Crystal & Case & Functional & Remark & Stable defect charge state q from VBM to CBM of Ge [e] \\
\hline
•Ge(Ge)_3 with added OH near the interface between GeO$_2$ and Ge(001) & at a depth of 1.4 Å in the Ge from interface 2 & HISS & one site in one model; shallow levels aren't counted; a lower structure may be missing; the passivant also bonds to other atoms; its depth differs with its charge & 0.00 \\